{"formula": "Ge2CO6", "sg": "C222", "case": "at 7.5 GPa", "xc": "DFT (PBE)", "unit-cell parameter a [Å]": 4.816, "cell length b [Å]": 8.467, "cell parameter along the c axis [Å]": 5.549, "ρ_calc [g/cm^3]": 3.718, "avg. NN distance rNN [Å]": 1.536, "shortest center-to-vertex distance in the C coordination polyhedron [Å]": 1.377}
{"formula": "TeSe2", "sg": "P4_32_12", "case": "under biaxial strain of +1% in the (110) plane", "xc": "HSE03", "remark": "doubtful: the step to a band edge, which was taken from another method's bands, may not hold here", "calculated minimum direct band gap [eV]": 1.377}
{"formula": "In2AlSbAs2", "sg": "I-4m2", "xc": "DFT-LDA", "volume per atom [Å^3/atom]": 27.8}
{"formula": "ScNiO3", "sg": "P4mm", "case": "at p = 1.5 GPa", "xc": "SevenNet-l3i5 (machine-learned potential)", "remark": "doubtful: it relaxed to a cell whose proportions differ from the given one's by over 8%", "volume per atom [Å^3/atom]": 10.8}
{"formula": "β-trisilicon tetranitride", "sg": "P6_3/m", "case": "+1% axial strain in the [0001] direction", "xc": "r2SCAN meta-GGA", "strain-induced change in total energy [meV atom⁻¹]": 1.662, "uniaxial tensile stress (negative in compression) [GPa]": 5.223}
{"formula": "SbIn3O6", "sg": "R3", "xc": "DFT (PBE)", "calculated bandgap [eV]": 1.40}
{"formula": "D03 TaW3", "xc": "r2SCAN meta-GGA", "electronic DOS in a window of about ±0.2 eV centered on the Fermi energy [states/eV per atom]": 0.371, "mean magnitude of the group velocity on the Fermi surface [10⁵ m/s]": 7.901}
{"formula": "CdZn3S2Se2", "sg": "P3m1", "case": "+2.4% axial strain in the [1-100] direction", "xc": "SevenNet-0+D3(BJ) (machine-learned potential)", "strain-induced change in total energy [meV atom⁻¹]": 2.270, "uniaxial tensile stress (negative in compression) [GPa]": 1.357}
{"formula": "ZrHfO4", "sg": "P21", "xc": "DFT-LDA", "formation energy per atom [eV/atom]": -3.96}
{"formula": "ScInSe3", "case": "2D form", "xc": "RPBE", "remark": "doubtful", "E_vac − E_CBM [eV]": 4.07}
{"formula": "GeSiO4", "sg": "I-4", "xc": "PBE0@PBE", "calculated bandgap [eV]": 7.30}
{"formula": "SnCdO2", "sg": "P2_1/m", "xc": "PBE+rVV10L", "remark": "doubtful: it includes the strain energy of another functional's geometry", "formation energy per atom [eV/atom]": -1.15}
{"formula": "Ta3NbC4", "sg": "Pm-3m", "case": "+0.8% biaxial strain in the (001) plane", "xc": "PBE+SOC", "electronic DOS g(EF) [states/eV per atom]": 0.357}
{"formula": "BaAu2PAs", "sg": "I4mm", "xc": "DFT-LDA", "electronic DOS in a window of about ±0.2 eV centered on the Fermi energy [states/eV per atom]": 0.242}
{"formula": "WVS4", "sg": "P-6m2", "case": "under biaxial strain of -1% in the (0001) plane", "xc": "PBE+D3(BJ)", "electronic DOS in a window of about ±0.2 eV centered on the Fermi energy [states/eV per atom]": 0.322, "electron spin polarization in an energy window around EF [%]": -29.72, "largest atomic spin magnetic moment [μB]": 0.649, "strain-induced change in total energy [meV atom⁻¹]": 2.983, "average in-plane normal stress (+ tensile, − compressive) [GPa]": -2.713}
{"formula": "LiBiCl4", "sg": "C2/m", "xc": "PBE+D3(BJ)", "volume per atom [Å^3/atom]": 25.6}
{"formula": "CsBrF", "sg": "I4/mmm", "xc": "r2SCAN meta-GGA", "remark": "doubtful: it includes the strain energy of another functional's geometry", "formation energy per atom [eV/atom]": -2.01}
{"formula": "In4AlGa3N7Sb", "sg": "Pm", "xc": "PET-MAD-S 1.6 (machine-learned potential)", "lowest zone-centre optic mode frequency (negative when imaginary) [1/cm]": 63.78}
{"formula": "AgAu2Sn", "sg": "Pmm2", "xc": "r2SCAN+rVV10", "electronic DOS in a window of about ±0.2 eV centered on the Fermi energy [states/eV per atom]": 0.276}
{"formula": "GeSi9", "sg": "Cm", "case": "+2% [010] uniaxial strain, lateral dimensions fixed", "xc": "DFT (PBEsol)", "directionally averaged hole effective mass (harmonic mean) [mₑ]": 0.205, "strain-induced change in total energy [meV atom⁻¹]": 4.517, "uniaxial tensile stress (negative in compression) [GPa]": 3.495}
{"formula": "Fe6PtPd", "sg": "P4/mmm", "xc": "PET-OMat-S (machine-learned potential)", "G_VRH [GPa]": 35.37, "E_VRH [GPa]": 96.94, "single-crystal elastic constant C11 [GPa]": 144.5, "single-crystal elastic constant C12 [GPa]": 113.5, "single-crystal elastic constant C13 [GPa]": 117.2, "single-crystal elastic constant C33 [GPa]": 137.2}
{"formula": "MgZnHf2O6", "sg": "R3", "xc": "HSE06 hybrid DFT", "calculated bandgap [eV]": 6.30}
{"formula": "GeSi2", "sg": "Imm2", "xc": "r2SCAN meta-GGA", "volume per atom [Å^3/atom]": 20.9}
{"formula": "Sn2CO2", "case": "sheet, +6% biaxial strain in its plane", "xc": "HSE06@PBE", "E_vac − E_CBM [eV]": 5.76}
{"formula": "CdHgS2", "sg": "R3m", "case": "in the MgHgS2 lattice", "xc": "DFT (PBE)", "remark": "doubtful: the gap is so narrow that the bands may be inverted", "conduction-band effective mass [mₑ]": 0.03}
{"formula": "SnGe", "sg": "Cm", "case": "under biaxial strain of -0.5% in the (001) plane", "xc": "DFT (PBE)", "calculated bandgap [eV]": 0.00}
{"formula": "C15b HfNi5", "case": "at p = 10 GPa", "xc": "PW91", "magnetic moment [μB per atom]": 0.08}
{"formula": "AgCuIn", "sg": "I4mm", "case": "+1% axial strain in the [001] direction", "xc": "r2SCAN meta-GGA", "electronic DOS in a window of about ±0.2 eV centered on the Fermi energy [states/eV per atom]": 0.234, "mean magnitude of the group velocity on the Fermi surface [10⁵ m/s]": 12.71}
{"formula": "B2S2Te", "sg": "I4_1md", "xc": "DFT (PBE)", "remark": "without LO-TO splitting", "highest Γ-point phonon frequency [1/cm]": 757}
{"formula": "BaPbO2", "sg": "P4/mmm", "xc": "MACE-MPA-0 (machine-learned potential)", "G_VRH [GPa]": 34.63, "E_VRH [GPa]": 90.41, "single-crystal elastic constant C11 [GPa]": 118.3, "single-crystal elastic constant C12 [GPa]": 59.10, "single-crystal elastic constant C13 [GPa]": 49.54, "single-crystal elastic constant C33 [GPa]": 145.1}
{"formula": "Li2HfO3 (lithium metahafnate)", "sg": "C2/c", "xc": "HSE06@PBE", "calculated bandgap [eV]": 6.25}
{"formula": "Ba2TiSnO6", "sg": "P4/mmm", "xc": "HSE03", "calculated minimum direct band gap [eV]": 4.133}